Formula  Functional  Remark  Result
amorphous Al72Zr21Sr7 oxide  r2SCAN with HSE06's shift  a learned potential made the glass  theoretical Tauc bandgap Eg 5.684 eV; index of refraction at 633 nm 1.798
amorphous Hf-doped Al2O3 (22 cation % Hf)  r2SCAN with HSE06's shift  a learned potential made the glass  theoretical Tauc bandgap Eg 5.879 eV; index of refraction at 633 nm 1.789
a-Al14.5Si11.6B7.9Zr7.5O32.2N26.3  r2SCAN with HSE06's shift  a learned potential made the glass  theoretical Tauc bandgap Eg 3.723 eV; index of refraction at 633 nm 1.963
amorphous arsenic-antimony-selenium (14 at.% As, 36 at.% Sb and 50 at.% Se)  r2SCAN with HSE06's shift  a learned potential made the glass; this method failed a lab check: Tauc gap, between like materials  theoretical Tauc bandgap Eg 1.196 eV
a-B-Si-Zn-O (cation ratio B:Si:Zn = 62:22:16)  r2SCAN with HSE06's shift  a learned potential made the glass  theoretical Tauc bandgap Eg 6.082 eV; index of refraction at 633 nm 1.506
amorphous gallium-tellurium-sulfur (29 at.% Ga, 59 at.% Te and 12 at.% S)  r2SCAN with HSE06's shift  a learned potential made the glass; this method failed a lab check: Tauc gap, between like materials  theoretical Tauc bandgap Eg 0.790 eV
amorphous Ti-doped Al2O3 (8 cation % Ti)  r2SCAN with HSE06's shift  a learned potential made the glass  theoretical Tauc bandgap Eg 4.366 eV; index of refraction at 633 nm 1.731
amorphous antimony-tellurium (39 at.% Sb and 61 at.% Te)  r2SCAN with HSE06's shift  a learned potential made the glass; this method failed a lab check: Tauc gap, between like materials  theoretical Tauc bandgap Eg 0.599 eV
a-Al24.5Si17.7O28.9N28.9  r2SCAN with HSE06's shift  a learned potential made the glass  theoretical Tauc bandgap Eg 4.885 eV; index of refraction at 633 nm 1.847
amorphous Si59Zn23Y11Na7 oxide  r2SCAN with HSE06's shift  a learned potential made the glass  theoretical Tauc bandgap Eg 5.097 eV; index of refraction at 633 nm 1.618
glassy Si0.75Ba0.25O0.65N0.73  r2SCAN with HSE06's shift  a learned potential made the glass  theoretical Tauc bandgap Eg 4.507 eV; index of refraction at 633 nm 1.833
amorphous Si77Al12P11 oxide  r2SCAN with HSE06's shift  a learned potential made the glass  theoretical Tauc bandgap Eg 7.446 eV; index of refraction at 633 nm 1.464
amorphous arsenic-tellurium-sulfur (44 at.% As, 37 at.% Te and 19 at.% S)  r2SCAN with HSE06's shift  a learned potential made the glass; this method failed a lab check: Tauc gap, between like materials  theoretical Tauc bandgap Eg 0.920 eV
amorphous Al58Sc42 oxide  r2SCAN with HSE06's shift  a learned potential made the glass  theoretical Tauc bandgap Eg 5.773 eV; index of refraction at 633 nm 1.868
amorphous B43Al27Si23P7 oxide  r2SCAN with HSE06's shift  a learned potential made the glass  theoretical Tauc bandgap Eg 7.424 eV; index of refraction at 633 nm 1.483
a-Si29.1Al12.5O21.6N36.8  r2SCAN with HSE06's shift  a learned potential made the glass  theoretical Tauc bandgap Eg 5.071 eV; index of refraction at 633 nm 1.899
a-(Hf0.49Zr0.35Si0.16)O2  r2SCAN with HSE06's shift  a learned potential made the glass  theoretical Tauc bandgap Eg 5.330 eV; index of refraction at 633 nm 2.046
amorphous Ti30Zr28Si26Nb16 oxide  r2SCAN with HSE06's shift  a learned potential made the glass  theoretical Tauc bandgap Eg 4.411 eV; index of refraction at 633 nm 2.040
amorphous germanium-arsenic-tellurium-selenium (31 at.% Ge, 13 at.% As, 44 at.% Te and 12 at.% Se)  r2SCAN with HSE06's shift  a learned potential made the glass; this method failed a lab check: Tauc gap, between like materials  theoretical Tauc bandgap Eg 0.673 eV
a-Hf-Si-Al-O (cation ratio Hf:Si:Al = 67:27:6)  r2SCAN with HSE06's shift  a learned potential made the glass  theoretical Tauc bandgap Eg 5.684 eV; index of refraction at 633 nm 1.929
a-Si-Ba-Zr-O (cation ratio Si:Ba:Zr = 58:26:16)  r2SCAN with HSE06's shift  a learned potential made the glass  theoretical Tauc bandgap Eg 5.784 eV; index of refraction at 633 nm 1.684
amorphous As19Ge9S72  r2SCAN with HSE06's shift  a learned potential made the glass; this method failed a lab check: Tauc gap, between like materials  theoretical Tauc bandgap Eg 2.409 eV
a-Si20.3Al15.5Zr4O36.7N23.5  r2SCAN with HSE06's shift  a learned potential made the glass  theoretical Tauc bandgap Eg 4.055 eV; index of refraction at 633 nm 1.852
a-Si-Ti-Nb-O (cation ratio Si:Ti:Nb = 37:32:31)  r2SCAN with HSE06's shift  a learned potential made the glass  theoretical Tauc bandgap Eg 4.292 eV; index of refraction at 633 nm 1.987